Formula & Space group & System & Theory & Remark & Result \\
\hline
initially clean bixbyite In$_{2}$O$_{3}$(111) with 0.6 O atoms per nm² each replaced by 2 F & - & A = 1.78 nm² per surface cell & HSE06//r2SCAN+rVV10 & - & vacuum level shift relative to the unmodified surface, referenced to the electrostatic potential deep in the slab 0.14 eV \\
clean (110) surface of molybdenum & - & surface Mo atom (bonded to H and 10 Mo, and to Si of the adsorbate; level with the adsorbate-free surface's top heavy atom; one of 3 alike) beside intact adsorbed SiH4, surface concentration Γ = 0.89 nm⁻² & r2SCAN ΔSCF on r2SCAN+rVV10 geometries & its lab check passed, but had no case like this; partly dissociated, with a bond stretched by over 18%; at best metastable, as a reacted form is lower & Mo 3d5/2 BE (vs. E$_{F}$, one-point calibration to experiment) 227.66 eV; Mo 3d5/2 relative binding energy (substrate line set to zero) -0.23 eV; initial-state part of BE(Mo 3d5/2) − BE(substrate Mo 3d5/2) -0.19 eV; Mo 3d5/2 final-state shift vs. the substrate line -0.04 eV \\
fcc Rh(111)/Ta-terminated NaCl-type TaN(111) (15 atomic layers)/fcc Rh(111) stack & - & lowest layer named first, shared in-plane supercell holding 4:3:4 surface cells, peak strain 0.1%, angle between close-packed rows across the lower interface 30°, across the upper 30°, metal on the two sides in twinned orientations & RPBE & the same calculation in r2SCAN missed its lab check; an idealized interface; a lower structure may exist & adhesion strength as work of adhesion, TaN to overlying Rh 5.13 J/m2 \\
Ru(0001), with a quarter layer of O in hcp hollows (2×2) & - & C atom (bonded to H and 2 C, and to Ru of the surface; one of 6 alike) of intact adsorbed benzene, coverage 0.99 per nm² & r2SCAN ΔSCF on r2SCAN+rVV10 geometries & its lab check passed, but had no case like this & C 1s BE (vs. E$_{F}$, one-point calibration to experiment) 284.15 eV \\
hexagonal V2GaC & P6_3/mmc & (0001) surface orientation, in-plane transport direction orthogonal to [11-20], no grain boundaries, purely diffuse surface scattering & r2SCAN + a Boltzmann size-effect model & not checked against measurements; its bulk resistivity comes from a calculation that missed its lab check & ρ(295 K) of a square wire, w = h = 5 nm 32.2 uOhm cm; ρ(295 K) of a square wire, w = h = 10 nm 24.8 uOhm cm; ρ(295 K) of a square wire, w = h = 20 nm 21.0 uOhm cm \\
amorphous In-Ga-Zn oxide (In:Ga:Zn = 1:2:1) & - & O atom (bonded to 2 In and 1 Ga at 1.83 to 2.11 Å), defect-free, quenched sample 1 & r2SCAN with semicore states & such values missed their lab check; a learned potential made the glass & NQCC C_Q for ¹⁷O 6.31 MHz \\
the gas-phase dissociation GeH2Ph⁻ → GeHPh⁻ + H & - & - & ωB97M-V//ωB97X-D3(BJ) & not checked against measurements & dissociation energy at 0 K 2.91 eV \\
Si(110) with a full monolayer of H, one bound to each top Si atom & - & Cl atom (in ClMoO2; bonded to Mo) of the adsorbed product of the step Si-H* + MoO2Cl2 → Si-MoO2Cl* + HCl, surface concentration Γ = 0.80 nm⁻² & HSE06 ΔSCF on r2SCAN+rVV10 geometries & its lab check passed, but had no case like this; the product may have lower forms; less sure, as electrons probably drifted into a level that the hole pulls down & Cl 2p3/2 core-electron binding energy (CEBE) from the adsorbate-free substrate's vacuum level on a scale anchored to one measured line 204.03 eV \\